Computed values

When LiLaCoAl2 [P4/mmm] is calculated with LDA, the volume per atom is 18 Å³/atom.